formula & symmetry & method & Re ε$_{r}$ at 633 nm wavelength & imaginary relative permittivity (2nk) at 633 nm \\
\hline
NbS$_{4}$Sc & C2/m & r2SCAN+rVV10 & 9.1 & 16 \\